compound & case & functional & remark & E_mix (reference: Bi₂Sb₄Te₉ and Bi₂Sb₄Se₉ sheets of the same type) [meV per atom] \\
\hline
Bi₂Sb₄Te₅Se₄ & isolated sheet & HSE06 hybrid DFT & doubtful: it includes the strain energy of another functional's geometry & 11.49 \\